Formula; Symmetry; Case; Theory; Volume [Å3/atom]
hexagonal Ba₃As₂Sb; P6̄2m; -2.4% isotropic strain within the (101̄0) plane; r2SCAN; 37.9